First-principles data

With DFT-PBEsol, we obtain for Rb2TaBr2I4 [I4/mmm, #139] (remark: doubtful: a missing or small moment may come from starting with too little spin, or none) a density of states within about 0.2 eV of the Fermi level of 0.856 states/eV per atom. Calculations on Ta3Ru3Pd2 [Pmmm, #47] with DFT-PBEsol yield a density of states within about 0.2 eV of the Fermi level of 0.729 states/eV per atom.